We ran LAK on rhombohedral TaNbMo₃ in R3m, no. 160 and found that its theoretical energy gap is 0.00 eV. We ran HSE06 on RuNi2Zn3 in P4/mmm and found that its ΔH_f is -0.12 eV atom⁻¹. We ran PBEsol on AgBa2ReO6 in Fm-3m and found that its longitudinal sound velocity v_l (polycrystalline) is 4.325 km/s, its speed of sound (shear waves, polycrystal) is 1.807 km/s and its Debye characteristic temperature from elastic data is 248.2 K. When tetragonal AgMn₂TlTe₄ in I4̄2m, no. 121 is calculated with r2SCAN (remark: without LO-TO splitting), the ω_max(Γ) is 187 cm^-1. We ran rVV10 on rhombohedral Hf₂TiSe₆ in R3̄, no. 148 (under biaxial strain of -1.5% in the (0001) plane) and found that its softest optical mode frequency at q = 0 (negative if unstable) is 54.24 cm^-1. We ran optB88-vdW on InAl4P4Sb in R3m (+3% uniaxial strain along [11-20]) and found that its theoretical energy gap is 0.19 eV. We ran PET-OMAD-S (machine-learned potential) on tetragonal Cd₃SnS₄ in P4/mmm, no. 123 and found that its stiffness matrix element C44 is 25.00 GPa, its isotropic Poisson ratio (VRH) is 0.309, its longitudinal sound velocity v_l (polycrystalline) is 4.393 km/s, its speed of sound (shear waves, polycrystal) is 2.308 km/s and its Debye characteristic temperature from elastic data is 280.4 K. We ran PBEsol on In3NAs2 in P3m1 (-1% biaxial strain in the (10-10) plane) (remark: without LO-TO splitting) and found that its ω_max(Γ) is 490 cm^-1. When rhombohedral ordered Mg₀.₂₅Cd₀.₇₅S₀.₂₅Te₀.₇₅ in R3m, no. 160 is calculated with PBEsol, the compression modulus is 43 GPa. We ran LDA on triclinic ordered AuInTe₀.₅Se₁.₅ in P1, no. 1 and found that its cell volume per atom is 25.2 Å³ per atom. We ran HSE06 on TiIrCu in Cmcm and found that its softest optical mode frequency at q = 0 (negative if unstable) is 48.28 cm^-1. We ran r2SCAN on monoclinic Na₂ScSbSe₄ in P2/m, no. 10 and found that its ΔH_f is -1.28 eV atom⁻¹.